DFT results

* TiTaMoIr [F-43m], (110) surface, 6.6 Å film: BEEF-vdW workfunction 4.75 eV